Computed values

HSE06+D3 predicts that Mg1 O3 Se1 in Pnma has a magnetization M of 0.00 Bohr magnetons per atom.